Calculated properties

orthorhombic TlCl (#63) (biaxially strained by +1% in the (100) plane) was studied in GGA-PBEsol, where its longest distance from Tl to its first shell of neighbours equals 3.682 Å and its strain normal to the (100) plane equals -1.042 %. Within GGA-PBE, LiTl2Bi3Se6 (C2/m) (+0.75% biaxial strain in the (010) plane) is found to have a longest distance from Tl to its first shell of neighbours of 3.268 Å and a strain normal to the (010) plane of -0.455 %.